Calculated properties

Q: What does r2SCAN give for an In atom (with a share of the trapped electrons; neighbours O at 2.15, 2.17 and 2.31 Å; nearest metal In at 2.99 Å; 1.66 Å from the defect) at an O vacancy with one H 2.5 Å away (charge -1; as H on metal; the missing O was bonded to 3 In; the metals nearest to the vacant site are In at 1.7 Å, In at 2.0 Å, In at 2.5 Å, In at 3.3 Å and In at 4.0 Å) in am-In2O3 (remark: such values missed their lab check, which had only other elements; a learned potential made the glass; it may ionize in a larger cell; metals trap two of the electrons, and in HSE06 such forms are almost never as stable as charge +1)?
A: The quadrupole coupling C_Q of ¹¹⁵In is -288 MHz and the field-gradient asymmetry η is 0.72.

Q: What does HSE06 on r²SCAN geometries give for an In atom (bonded to 5 O at 2.05 to 2.23 Å) in amorphous In-Ga oxide (In:Ga = 2:1) (defect-free, quenched sample 6) (remark: such values missed their lab check, which had only other elements; a learned potential made the glass; the sign means little, as η is near 1)?
A: The quadrupole coupling C_Q of ¹¹⁵In is 278 MHz.

Task: estimate the r2SCAN result for an In atom (bonded to 6 O; 3.31 Å from the defect) at interstitial H (charge -1; as a hydroxyl; nearest metals Zn at 2.2 Å, In at 2.3 Å, In at 2.4 Å, In at 2.6 Å and Zn at 2.7 Å) in a-In-Zn-O (cation ratio In:Zn = 2:1) (remark: such values missed their lab check, which had only other elements; a learned potential made the glass; it may ionize in a larger cell; metals trap two of the electrons, and in HSE06 such forms are almost never as stable as charge +1; includes a lasting rearrangement of the glass).
Answer: quadrupole coupling C_Q of ¹¹⁵In -109 MHz and field-gradient asymmetry η 0.60

Q: What does HSE06 on r²SCAN geometries give for an In atom (bonded to 4 O; 3.60 Å from the defect) at an O vacancy holding two H (charge +2; as one H on metal and a hydroxyl; the missing O was bonded to 3 In; nearest metals In at 2.0 Å, In at 2.1 Å, In at 2.3 Å, Zn at 3.4 Å and In at 3.6 Å) in a-In-Zn-O (cation ratio In:Zn = 5:1) (remark: such values missed their lab check, which had only other elements; a learned potential made the glass)?
A: The quadrupole coupling C_Q of ¹¹⁵In is 263 MHz.

Task: estimate the HSE06 on r²SCAN geometries result for an In atom (bonded to 5 O at 2.05 to 2.47 Å) in a-InGaZnO (In:Ga:Zn = 3:1:1) (defect-free, quenched sample 7) (remark: such values missed their lab check, which had only other elements; a learned potential made the glass).
Answer: quadrupole coupling C_Q of ¹¹⁵In -349 MHz

Task: estimate the r2SCAN result for an In atom (neighbours O at 2.11, 2.16, 2.16, 2.20, 2.20 and 2.24 Å; nearest metal In at 3.17 Å; 2.71 Å from the defect) at interstitial H (charge +1; as a hydroxyl; nearest metals In at 2.5 Å, In at 2.7 Å, In at 2.9 Å, In at 3.0 Å and In at 3.1 Å) in amorphous In-Ga oxide (In:Ga = 3:1) (remark: such values missed their lab check, which had only other elements; a learned potential made the glass).
Answer: quadrupole coupling C_Q of ¹¹⁵In -148 MHz and field-gradient asymmetry η 0.58